Simulation summary

Compound  Symmetry  System  Functional  Remark  Result
hexagonal Pd₂Si  #189  freestanding [0001]-oriented nanowire, 1.24 nm in diameter,, Pd₂₀Si₁₀ per period, 30 atoms in total  PBEsol + non-self-consistent spin-orbit coupling on rescaled r²SCAN geometries  -  electronic density of states at the Fermi energy, N(E_F) 0.255 states/(eV atom)
orthorhombic HfSi₂  #63  freestanding [001]-oriented nanowire, 1.54 nm in diameter,, Hf₁₄Si₂₈ per period, 42 atoms in total  PBEsol on rescaled r²SCAN geometries  partly reconstructed from the ideal cut  electronic density of states at the Fermi energy, N(E_F) 0.327 states/(eV atom)
orthorhombic PdSi  #62  suspended (100)-oriented film, 1.68 nm in thickness,, 24-atomic-layer slab, Si-terminated on both sides, unrelaxed spacing of 0.97 Å to the subsurface Pd layer  PBEsol + non-self-consistent spin-orbit coupling on rescaled r²SCAN geometries  -  electronic density of states at the Fermi energy, N(E_F) 0.415 states/(eV atom)
cubic Cu  #225  Pt randomly substituted for Cu, 2.9 defects per 100 lattice sites  LDA on PBEsol geometries  -  electronic density of states at the Fermi energy, N(E_F) 0.30 states/(eV atom)
orthorhombic Ni₅Al₃  #65  Ni randomly substituted for Al, defect site fraction 6.2/100 overall, 17% on Al sites, spin-polarized with FM initial guess  GGA-PBEsol  -  electronic density of states at the Fermi energy, N(E_F) 0.51 states/(eV atom)
Ta  Im-3m  randomly placed W atoms on Ta sites, 25.0 per 100 lattice sites  GGA-PBEsol  -  electronic density of states at the Fermi energy, N(E_F) 1.0 states/(eV atom)
tetragonal Ru₂Al₃  #139  freestanding [100]-oriented nanowire, 0.63 nm in diameter,, Al₄Ru₃ per period, 7 atoms in total  PBEsol on rescaled r²SCAN geometries  its moments gain little, and may vanish with more k-points  electronic density of states at the Fermi energy, N(E_F) 1.13 states/(eV atom)
cubic Al  #225  Ru randomly substituted for Al, 12.0 defects per 100 lattice sites  LDA on PBEsol geometries  -  electronic density of states at the Fermi energy, N(E_F) 0.37 states/(eV atom)
cubic Mo  #229  V randomly substituted for Mo, 6.0 defects per 100 lattice sites  r²SCAN on PBEsol geometries  -  electronic density of states at the Fermi energy, N(E_F) 0.48 states/(eV atom)
amorphous Ti₃₆Si₂₄O₄₀ (a-Ti₃₆Si₂₄O₄₀)  -  quenched from the melt  LDA on PBEsol geometries  its elements have begun to separate, so it may depend on the cell's size; a learned potential made the glass  D(E_F) 0.47 states/(eV atom)
trigonal Pd₂Al₃  #164  suspended (10-10)-oriented film, 1.17 nm in thickness,, 10 atomic planes, top and bottom surfaces terminated by aluminum  PBEsol + non-self-consistent spin-orbit coupling on rescaled r²SCAN geometries  -  electronic density of states at the Fermi energy, N(E_F) 0.250 states/(eV atom)
cubic RhAl  #221  F randomly substituted for Rh, 6.1 defects per 100 lattice sites, i.e. 12% of the Rh sublattice  LDA on PBEsol geometries  many defects may have changed form on relaxing  electronic density of states at the Fermi energy, N(E_F) 0.22 states/(eV atom)
OsAl  Pm-3m  free-standing 1.17 nm diameter [100] nanowire, 24 atoms per repeat, as Al12Os12  PBEsol on rescaled r²SCAN geometries  functionals differ widely on its moments  electronic density of states at the Fermi energy, N(E_F) 1.06 states/(eV atom)
cubic Al₃Sc  #221  Zn randomly substituted for Al, 5.8 defects per 100 lattice sites, i.e. 8% of the Al sublattice  LDA on PBEsol geometries  -  electronic density of states at the Fermi energy, N(E_F) 0.32 states/(eV atom)
TaSi2  P6222  free-standing 0.83 nm diameter [2-1-10] nanowire, 18 atoms per repeat, as Ta6Si12  RPBE on rescaled r²SCAN geometries  partly reconstructed from the ideal cut  electronic density of states at the Fermi energy, N(E_F) 0.328 states/(eV atom)
cubic Ag  #225  suspended (111)-oriented film, 0.71 nm in thickness,, slab of 3 atomic layers, ordered Cl adlayer (6.9 atoms/nm²) on the top surface  PBEsol on rescaled r²SCAN geometries  -  density of states at the Fermi energy per conductor atom 0.442 states/(eV atom)
hexagonal VSi₂  #180  anti-site disordering, long-range order parameter S = 0.50 (S = 1 fully ordered, S = 0 fully random), ferromagnetic starting moments  LDA on PBEsol geometries  the lattice partly rebuilt itself on relaxing; a cell changed shape, which a film might not allow  electronic density of states at the Fermi energy, N(E_F) 0.54 states/(eV atom); per-atom energy increase over the pristine crystal 0.356 eV per atom
cubic Nb₃Al  #223  freestanding [111]-oriented nanowire, 0.63 nm in diameter,, Al₄Nb₁₂ per period, 16 atoms in total  r²SCAN  partly reconstructed from the ideal cut; magnetic here, unlike the bulk, perhaps spuriously; functionals differ widely on its moments; its moments gain little, and may vanish with more k-points  smearing-broadened DOS(E_F) for an in-gap Fermi level 0.281 states/(eV atom)
Ir  Fm-3m  randomly placed Zn atoms on Ir sites, 5.8 per 100 lattice sites  LDA on PBEsol geometries  -  electronic density of states at the Fermi energy, N(E_F) 0.88 states/(eV atom)
cubic ZrN  #225  suspended (110)-oriented film, 1.78 nm in thickness,, 11-layer slab  r²SCAN  magnetic here, unlike the bulk, perhaps spuriously  electronic density of states at the Fermi energy, N(E_F) 0.377 states/(eV atom)
amorphous Ir₆₅Ti₃₅ (a-Ir₆₅Ti₃₅)  -  quenched from the melt  LDA on PBEsol geometries  a learned potential made the glass  D(E_F) 0.72 states/(eV atom)
hexagonal MoP  #187  suspended (11-20)-oriented film, 0.65 nm in thickness,, slab of 4 atomic layers, ordered Cl adlayer (5.6 atoms/nm²) on the top surface  PBEsol + non-self-consistent spin-orbit coupling on rescaled r²SCAN geometries  functionals differ widely on its moments  density of states at the Fermi energy per conductor atom 0.861 states/(eV atom)